Calculated properties

According to r²SCAN on HSE06 geometries, C replacing O in ferroelectric orthorhombic hafnium(IV) oxide (charge +1, spin 1/2, on the O site with 4 Hf at a mean 2.18 Å, about C1 symmetry, nucleus: Hf with 6 O at 2.02 to 2.35 Å and 1 C at 2.51 Å, 2.51 Å from the atom with the most spin) (remark: the electron may be partly the host's own; the isotropic part lacks core polarization) has a ¹⁷⁷Hf Fermi contact hyperfine interaction of 26.7 MHz and a ¹⁷⁷Hf anisotropic hyperfine parameter b (A∥ = a + 2b) of 6.59 MHz.